Simulation summary

BaZn4Ga2 (Cmmm) by r2SCAN meta-GGA -> Vzz at the Ba nucleus 1.78 ×10²¹ V/m², EFG asymmetry parameter η at the Ba site 0.95, absolute value of the nuclear quadrupole coupling constant of barium 10.1 MHz, highest ν_NQR(Ba) 5.79 MHz, Vzz at the Ga nucleus 4.06 ×10²¹ V/m², EFG asymmetry parameter η at the Ga site 0.13
Ta5CrRu4 (P4/mmm), Ru-99 Mossbauer data by r2SCAN meta-GGA -> site-averaged isomer shift δIS (rel. to Ru metal) -0.01 mm/s
Y2NiGa3 (Cm) by r2SCAN meta-GGA -> volume 19.0 Å³/atom
Cs2TeBr4Cl2 (I4/mmm) by r2SCAN+rVV10 -> bulk-to-shear modulus ratio 1.77, speed of sound (longitudinal) 2.52 km s⁻¹, speed of sound (transverse waves) 1.43 km s⁻¹, Debye velocity 1.59 km s⁻¹, θD 146 K, minimum lattice thermal conductivity 0.28 W/(m·K)
Y7FeBr12 (P-1) by r2SCAN+rVV10 shifted to the HSE06 gap -> principal refractive index at 589 nm (axis inclined 23° to c) 2.33, real part of the refractive index at 589 nm with the electric field 44° off the a axis 2.48, principal refractive index at 589 nm (19° from b) 2.70
BaAc2Mn2O7 (I4/mmm) by r2SCAN+U -> electron occupation of the 5f subshell per actinium atom 0.4, barycentre of the filled part of the Ac 5f band referenced to the Fermi energy -3.63 eV, electron occupation of the 2p subshell per oxygen atom 4.9, barycentre of the filled part of the O 2p band referenced to the Fermi energy -3.66 eV
Y12Co5Sn (Immm) by r2SCAN meta-GGA -> mean Y Bader volume 20.4 Å^3, mean Co Bader volume 28.3 Å^3, mean Sn Bader volume 47.3 Å^3
AcRhSbO (P4/nmm) by r2SCAN meta-GGA -> volume 21.6 Å³/atom
C4H12ClP (P63mc) by r2SCAN+rVV10 -> electron band mass 0.62 mₑ
WRuIr2 (Ama2) by r2SCAN meta-GGA -> unscreened plasma energy of the conduction electrons 4.85 eV, lowest unscreened intraband plasma energy over electric-field directions 4.56 eV, fraction of incident sunlight absorbed by an opaque specimen 39 %, visible light transmittance of a 10 nm film 9 %, hyperbolic window width 0.00 eV, average imaginary part of the interband relative permittivity (800–2500 nm) 37
Pt4B (P4/nmm) by r2SCAN meta-GGA -> shortest Pt–B distance 2.29 Å, shortest Pt–Pt bond length 2.65 Å
Rb3SmP2S8 (P21) by r2SCAN+rVV10 (remark: 4f levels left out) -> band gap pressure coefficient -68.3 meV/GPa, calculated dE_g/d ln V 1.48 eV, calculated direct band gap deformation potential ∂Eg,dir/∂ln V 1.53 eV, B 21.7 GPa
TbPSe4 (P-1) by r2SCAN+rVV10 shifted to the HSE06 gap -> n(0) 2.54, high-frequency dielectric constant 6.46, refractive index n (λ = 589 nm) 2.77, Δn (long-wavelength limit) 0.203, birefringence at a wavelength of 589 nm 0.251, threshold energy for direct absorption of 1 per micrometer 2.43 eV
Ca2MgIn5 (I4/mmm) by r2SCAN meta-GGA -> volume 25.3 Å³/atom
AgGa(SO4)2 (C2/m) by r2SCAN meta-GGA -> mean Bader charge on silver atoms 0.81 e, mean Bader charge on gallium atoms 2.15 e, mean Bader charge on sulfur atoms 4.10 e, mean Bader charge on oxygen atoms -1.40 e
Cs2GaBr5 (I4mm) by HSE06 hybrid DFT -> calculated Eg (direct) 3.50 eV, calculated band gap including spin-orbit coupling 3.47 eV